* Fe13Ge3 (Pm-3m), palladium incorporated on the germanium sublattice, substituted fraction x = 1/6: r2SCAN meta-GGA mean density of states in a window of roughly ±0.4 eV centred on EF 0.614 states/eV per atom, spin polarization P close to the Fermi level -44.76 %, total magnetization of the cell 69.13 μ_B, highest spin moment of any atom 2.861 μ_B
* MgRhScZn (F-43m), copper incorporated on the rhodium sublattice, substituted fraction x = 1/8: OFR2 mean density of states in a window of roughly ±0.4 eV centred on EF 0.566 states/eV per atom
* NiPtSb4 (P2/m), neutral nickel vacancy, 24-atom supercell: HSE06 hybrid DFT mean density of states in a window of roughly ±0.4 eV centred on EF 0.344 states/eV per atom
* ordered Pt5In0.5Ga2.5 (P2/m): r2SCAN meta-GGA mean density of states in a window of roughly ±0.4 eV centred on EF 0.274 states/eV per atom, polycrystalline shear modulus in the Voigt-Reuss-Hill approximation 49.93 GPa, E_VRH 137.6 GPa, excess enthalpy over a mechanical mixture of Pbam Pt5Ga3 and Pbam Pt5In3 18.54 meV atom⁻¹, Poisson's ratio νH in the Hill approximation 0.378, vL (polycrystal) 3.943 km s⁻¹